Computed values

Calculations on HfZn2GeO6 (#146) with DFT (PBE) (remark: doubtful: it includes the strain energy of another functional's geometry) yield an energy of mixing ΔE_mix (reference states: ZnHfO3 and ZnGeO3, both in space group R3c) of -5.959 meV/atom.